First-principles data

Calculations on the etch step (*Si)SiF3 + H2O(g) → *SiH + SiF3(OH)(g) (H2O breaking the last Si-Si back bond; once the site has reacted with 2 F2) on Si(111), with one F on each top Si atom (1.15 nm² cell) with r2SCAN+rVV10 (remark: this method missed its lab check on barriers; an adsorbed atom starts beneath the surface; may include the relief of strain in an etched pit; other bonds change too) yield a reverse activation barrier with respect to the adsorbed final state of 2.14 eV. With ωB97M-V//r2SCAN+rVV10 with a CCSD(T) cluster correction, we obtain for the etch step (*NH)(*O)2SiF + H(g) → (*O)2SiHF + *NH• (H• breaking the Si-N back bond, from the Si side; NH in place of one of the site's O neighbours) on α-cristobalite SiO2(101) with 4.9 Q3 silanols per nm² (1.63 nm² surface cell) (remark: this method missed its lab check on barriers; semilocal DFT tends to lower or remove radicals' barriers; the product is barely a minimum; the saddle may be that of another motion) an energy barrier for the back reaction of -0.01 eV.